| formula | symmetry | case | method | remark | result |
|---|---|---|---|---|---|
| trigonal Hf<sub>2</sub>CN<sub>4</sub> | P-3m1 | (11-20)-oriented surface, slab thickness = 5.3 Å | mTASK | - | E<sub>vac</sub> − E<sub>CBM</sub> 1.77 eV |
| monoclinic ordered Mg<sub>0.5</sub>Cd<sub>0.5</sub>S | Cm | (010)-oriented surface, slab thickness = 4.1 Å | HSE | - | surface energy σ 0.42 J/m2 |
| RbKMgH4 | I4mm | (100) surface, 6.1 Å film | PET-MAD-S 1.6 (machine-learned potential) | - | surface energy σ 0.43 J/m2 |
| tetragonal Mn<sub>2</sub>CrCGe | I4/mcm | (100)-oriented surface, slab thickness = 10.4 Å | HSE03 | doubtful | vacuum work function 3.57 eV |
| tetragonal LiVN<sub>2</sub> | I-42d | neutral vanadium on the Li site, 40-atom supercell, referenced to the pure elements | SevenNet-0 (machine-learned potential) | - | E<sub>form</sub> 0.14 eV |
| ZnFePO5 | P-1 | - | GGA-PBEsol | - | lattice parameter a 5.455 Å; b 5.459 Å; length of lattice vector c 6.888 Å |
| tetragonal BeCdSnSiP<sub>4</sub> | I-4 | - | GGA-PBEsol | - | single-crystal elastic constant C33 124.3 GPa; single-crystal elastic constant C44 54.90 GPa; maximum phonon frequency at Γ (simulation cell) 513.1 1/cm; excess enthalpy over a mechanical mixture of I-4 BeCdSn<sub>2</sub>P<sub>4</sub> and I-4 BeCdSi<sub>2</sub>P<sub>4</sub> 28.56 meV atom⁻¹; VRH Poisson's ratio 0.271; polycrystalline longitudinal sound velocity 5.840 km/s |
| tetragonal Ti<sub>3</sub>WZn<sub>2</sub> | P4/mmm | Ga-for-Zn substitution, substituted fraction x = 1/8 | r²SCAN | - | substitution energy -0.81 eV |
| tetragonal bismuth oxyselenide | I4/mmm | Te-for-Se substitution, 20% Te-doped | HSE | - | computed largest energy gap near the Fermi level 0.953 eV; computed gap between the highest occupied and lowest unoccupied levels 0.953 eV |
| monoclinic lithium hexafluorovanadate(III) | - | neutral vanadium on the Li site (site 5 of 5), supercell of 60 atoms | r2SCAN+rVV10 | - | total magnetic moment per cell 16 μ_B; largest local magnetic moment (spin contribution) 2.233 μ_B |
| cubic CaTl<sub>3</sub> | Pm-3m | (111)-oriented surface, slab thickness = 11.0 Å | r2SCAN+SOC | - | vacuum work function 3.64 eV |
| monoclinic CaAu<sub>8</sub>Al<sub>4</sub> | C2/m | - | r²SCAN | - | lattice parameter a 10.66 Å; b 9.097 Å; length of lattice vector c 5.549 Å |
| monoclinic Zr<sub>2</sub>Ni<sub>7</sub> | C2/m | (001)-oriented surface, slab thickness = 17.9 Å | HSE | doubtful: it includes the strain energy of another functional's geometry | surface energy σ 2.28 J/m2 |
| orthorhombic CaLaNiCu | Amm2 | - | r²SCAN | - | near-Fermi-level density of states (DOS, window half-width ≈ 0.2 eV) 0.725 states/eV per atom; avg. Fermi velocity v<sub>F</sub> 3.568 10⁵ m/s |
| orthorhombic MoRu<sub>6</sub>Al<sub>5</sub> | Immm | - | r²SCAN | - | near-Fermi-level density of states (DOS, window half-width ≈ 0.4 eV) 0.492 states/eV per atom |
| monoclinic Sr<sub>3</sub>Cu<sub>2</sub>Sn<sub>4</sub> | C2/m | (110)-oriented surface, slab thickness = 8.5 Å | GGA-PBEsol | - | surface energy σ 0.80 J/m2 |
| tetragonal Fr<sub>2</sub>SnI<sub>4</sub> | I4/mmm | (100)-oriented surface, slab thickness = 12.3 Å | HSE | - | computed direct band gap 1.831 eV |
| cubic Laves phase LaAl2 | Fd-3m | Ge substituting for Al, 1 in 16 | r²SCAN | - | substitution energy -0.19 eV |
| CsRb2Ag3P2 | R-3m | - | r²SCAN | - | formation energy -0.42 eV atom⁻¹ |
| monoclinic CsPdTe | C2/m | neutral Cs monovacancy, 36-atom supercell, referenced to the pure elements | HSE | doubtful: it includes the strain energy of another functional's geometry | E<sub>form</sub> 2.12 eV |
| Sc5SbSe4 | Immm | (010) surface, 9.7 Å film | GGA-PBEsol | - | surface energy σ 0.96 J/m2 |
| hexagonal Y<sub>2</sub>NiAs<sub>2</sub> | P6<sub>3</sub>/mmc | - | PET-OMat-S (machine-learned potential) | - | V/N 20.8 Å³ per atom |
| monoclinic MgCd<sub>6</sub>Te<sub>7</sub> | Cm | Ga-for-Cd substitution (site 3 of 3), substituted fraction x = 1/12 | HSE | - | computed largest energy gap near the Fermi level 1.173 eV; computed gap between the highest occupied and lowest unoccupied levels 0.000 eV |
| LiLa2FeO6 | R-3 | - | PBEsol+DMFT | not the ground state | largest long-lived d-shell local moment in the paramagnetic state 2.818 μ_B; maximum instantaneous local moment of a d shell 3.087 μ_B |
| tetragonal Ba<sub>4</sub>Na<sub>4</sub>Se<sub>3</sub>SF<sub>4</sub> | I4mm | - | PET-MAD-S 1.6 (machine-learned potential) | - | polycrystalline shear modulus in the Voigt-Reuss-Hill approximation 21.90 GPa; Young's modulus E in the Hill approximation 55.39 GPa; maximum phonon frequency at Γ (simulation cell) 306.9 1/cm; excess enthalpy over a mechanical mixture of P4/nmm BaNaSeF and P4/nmm BaNaSF 2.076 meV atom⁻¹; VRH Poisson's ratio 0.265; polycrystalline longitudinal sound velocity 4.000 km/s |
| Hf4Se5S3 | Pm | - | r2SCAN+D3(BJ) | - | m<sub>e</sub>* 0.44 m0 |
| ZrMo3S6Te2 | P3m1 | neutral Mo vacancy (site 3 of 3), 36-atom cell, from the pure elements | r2SCAN+rVV10 | - | E<sub>form</sub> 4.08 eV |
| tetragonal molybdenum iron boride | P4/mbm | Ga-for-B substitution, substituted fraction x = 1/12 | r²SCAN | - | near-Fermi-level density of states (DOS, window half-width ≈ 0.4 eV) 0.477 states/eV per atom; spin polarization near E<sub>F</sub> 3.41 %; total magnetic moment per cell 14.61 μ_B; largest local magnetic moment (spin contribution) 2.308 μ_B |
| rhombohedral YSbO<sub>3</sub> | R3m | - | r²SCAN | - | V/N 17.7 Å³ per atom |
| monoclinic Ge<sub>6</sub>Si<sub>9</sub>Sb | C2/m | widely separated impurity pair | HSE | - | computed largest energy gap near the Fermi level 0.550 eV; computed gap between the highest occupied and lowest unoccupied levels 0.000 eV |
| orthorhombic ZrCrMo<sub>5</sub>P<sub>4</sub> | Amm2 | - | r²SCAN | doubtful | V/N 14.7 Å³ per atom |
| tetragonal Ga<sub>2</sub>GeTe | I-42d | (110)-oriented surface, slab thickness = 4.2 Å | HSE | - | computed band gap 1.69 eV |